Simulation summary

compound	system	method	remark	ε(0/-1) − E_VBM, Ge [eV]
Ge_db (back-bonded to three O) near the interface of a nitrided GeO₂ film on a Ge(001) substrate	distance from interface 1 into the amorphous GeO₂: 5.1 Å	TASK	one site in one model; the same calculation in HSE06 missed its lab check	0.28